Computed values

(101) surface of α-cristobalite SiO2 with 4.9 Q³ silanols per nm², reaction O-As(NMe2)2* + H2O → O-As(NMe2)(OH)* + HNMe2 (co-reactant's ligand exchange; following O-H* + As(NMe2)3 → O-As(NMe2)2* + HNMe2; the grafted As is bonded to one O of the surface), 1.63 nm² supercell by r²SCAN+rVV10 -> post-reaction HOMO level of the slab relative to E_vac (any gaseous by-product removed) -5.75 eV, energy of the slab's lowest unoccupied state relative to the vacuum level after reaction and removal of any gas-phase product -1.26 eV, change in slab dipole per cell along the outward normal from before to after the step, once any volatile product has left 0.10 e Å